Simulation summary

With PBEsol, we obtain for the (110) surface of TiCo2Al in P4/mmm (6.2 Å film) a work function of 4.70 eV.